First-principles data

r2SCAN+rVV10 run on Ge2ICl3 in #8 finished: computed Kane energy of the transition across the least direct gap = 2.48 eV
DFT (r2SCAN) run on Cs2Ge2O5 in #9 finished: density = 4.39 g/cm³, energy above competing phases = 10 meV/atom, cohesive energy = 4.50 eV/atom
DFT (r2SCAN) run on NaAlSi3O8 in #5 (remark: without LO-TO splitting) finished: highest zone-center phonon frequency = 1114 cm-1
time-dependent LDA run on WRu4B7 in #187 finished: main peak of electron energy loss by TDDFT = 27.4 eV